{"compound": "MnPdO4", "space_group": "P21/c, #14", "system": "(11-1)-oriented surface", "method": "DFT (r2SCAN)", "remark": "on (11−1), O nearest to Pd, H to O", "ΔE‡(H2O* dissociation, this run's XC functional) [eV]": 0.01}
{"compound": "HgGaAlO4", "space_group": "Imma, #74", "system": "(110)-oriented surface", "method": "DFT (r2SCAN)", "remark": "on (110), nearest to Ga and O", "ΔE‡(H2O* dissociation, this run's XC functional) [eV]": 0.12, "transition-state energy for H2O dissociation with the trial's functional [eV]": -0.71}